Calculations on In4Te3S3 (space group P1) with DFT-PBEsol yield an average electron effective mass of 0.13 m_0. Calculations on monoclinic Cd₄HgZnSe₃Te₃ (space group Cm, no. 8) with DFT-r2SCAN yield an average electron effective mass of 0.07 m_0. Calculations on HfTiBr6Cl2 (space group P2) with PBE+D3(BJ) (remark: doubtful) yield an average electron effective mass of 3.60 m_0. With DFT-r2SCAN, we obtain for rhombohedral ordered InAl₀.₂₅Ga₀.₇₅O₃ (space group R3, no. 146) an average electron effective mass of 0.22 m_0. Calculations on K3Mg2CdF9 (space group P-3m1) with DFT-r2SCAN yield an average electron effective mass of 0.63 m_0. With DFT-r2SCAN, we obtain for monoclinic Ge₂CSi₃N₈ (space group Pm, no. 6) an average electron effective mass of 0.49 m_0. With vdW-DF, we obtain for monoclinic YScInAlN₄ (space group Pm, no. 6) an average electron effective mass of 0.37 m_0. With DFT-PBEsol, we obtain for Mg2CdZn3O6 (space group Cm) an average electron effective mass of 0.19 m_0. With PW91, we obtain for Tl2Ga2Te3Se (space group Fmm2) (remark: doubtful: the gap is so narrow that the bands may be inverted) an average electron effective mass of 0.14 m_0. Calculations on tetragonal Mg₅CdPb₆O₁₂ (space group I4mm, no. 107) with rVV10 yield an average electron effective mass of 0.35 m_0. Calculations on tetragonal HfSnO₄ (space group P-4m2, no. 115) with DFT (LDA) yield an average electron effective mass of 0.29 m_0. With revPBE, we obtain for triclinic ordered Sn₀.₅Si₀.₂₅Ge₀.₂₅O₂ (space group P1, no. 1) an average electron effective mass of 0.63 m_0. Calculations on a sheet of Tl2O (space group R-3m) (2 layers) with rev-vdW-DF2 yield an average electron effective mass of 0.12 m_0. Calculations on BaSeS3 (space group P21/m) with DFT-PBEsol yield an average electron effective mass of 0.41 m_0. With GLLB-SC, we obtain for tetragonal Si₃GeSn₂ (space group I-4m2, no. 119) an average electron effective mass of 0.10 m_0. With DFT-PBE, we obtain for triclinic Al₃In₂GaN₆ (space group P1, no. 1) an average electron effective mass of 0.21 m_0. Calculations on a sheet of SnGeS4 (space group I41/a) (2 layers) with PBE+D3(BJ) yield an average electron effective mass of 0.26 m_0. Calculations on AlGaZnO4 (space group R3m) with DFT-PBE yield an average electron effective mass of 0.28 m_0. With DFT-PBE, we obtain for rhombohedral ordered YSc₀.₅Al₀.₅N₂ (space group R-3m, no. 166) an average electron effective mass of 0.27 m_0. Calculations on monoclinic ordered In₀.₅Ga₀.₃Al₀.₂Sb (space group Pm, no. 6) with r2SCAN+D3(BJ) (remark: doubtful: the gap is so narrow that the bands may be inverted) yield an average electron effective mass of 0.02 m_0. Calculations on orthorhombic ordered CsSn₀.₅Ge₀.₅Br₀.₅Cl₂.₅ (space group Pmmm, no. 47) with DFT-PBEsol (remark: doubtful: the gap is so narrow that the bands may be inverted) yield an average electron effective mass of 0.09 m_0. Calculations on Li4SrB2O6 (space group P42/mnm) with DFT-PBE yield an average electron effective mass of 0.59 m_0. With DFT-r2SCAN, we obtain for rhombohedral ordered In₀.₄Ga₀.₄Al₀.₂As (space group R3m, no. 160) (remark: doubtful: the gap is so narrow that the bands may be inverted) an average electron effective mass of 0.03 m_0. In experiments on GaSe (P63/mmc), the electron mass is 0.5 m_e (hexagonal, in the basal plane). Calculations on beta-GaSe (space group P63/mmc) with PBE+D3(BJ) yield an average electron effective mass of 0.11 m_0. With DFT (LDA), we obtain for rhombohedral ordered ZnSn₀.₅Ge₀.₅O₃ (space group R3, no. 146) an average electron effective mass of 0.19 m_0. Calculations on orthorhombic Al₃As₂P (space group Cmc2₁, no. 36) with DFT-r2SCAN (remark: doubtful) yield an average electron effective mass of 0.32 m_0. Calculations on monoclinic ordered YGa₀.₅Al₀.₅N₂ (space group Cm, no. 8) with DFT-PBE yield an average electron effective mass of 0.20 m_0. Calculations on defect chalcopyrite zinc indium telluride with rSCAN yield an average electron effective mass of 0.13 m_0. Calculations on a sheet of BN (space group P-6m2) (4 layers) with DFT-PBE (remark: doubtful) yield an average electron effective mass of 0.52 m_0. With DFT-r2SCAN, we obtain for HfZrSn2S8 (space group C2/m) an average electron effective mass of 0.26 m_0. Calculations on rhombohedral ScAl₂GaO₆ (space group R3, no. 146) with WC yield an average electron effective mass of 0.43 m_0. With rVV10, we obtain for rhombohedral GeBiSbTe₄ (space group R3m, no. 160) an average electron effective mass of 0.09 m_0.